Calculated properties

a free-standing (011) film of 8 cation layers cut from polar orthorhombic (Pca21) HfO2, polar axis c, with 1 × (O²⁻ added on the positive face and O²⁻ taken off on the negative face) per 37 Å² cell by LDA on r²SCAN+rVV10 geometries (remark: not checked against measurements; includes the effect of the field from its faces' net charge; it may have no barrier to the lower form; only metastable) → slab energy in excess of the bulk crystal divided by the total area of both surfaces 2.013 J/m^2, ΔE vs. bulk monoclinic (P21/c) 631.8 meV per cation